SnSiO₄ (space group Cmmm, #65), neutral V_O (4-fold site), 24-atom cell, from the pure elements by PBE+D3 (remark: doubtful: it includes the strain energy of another functional's geometry) -> E_form 3.19 eV
bct Sn(100) (space group I4/mmm, #139), 11.9 Å film by LDA (VWN) (remark: doubtful: it includes the strain energy of another functional's geometry) -> γ_surf 0.62 J/m^2 [measured: Sn (phase not stated): mean surface energy 0.68 J/m² (at melting point)]
Janus SnSSe (space group P3m1), sheet, 3 layers by PBE+rVV10L (remark: doubtful) -> EA 5.73 eV
MnCo₆Pt (space group P4/mmm, #123) by PBEsol (remark: doubtful) -> c-axis lattice parameter 7.040 Å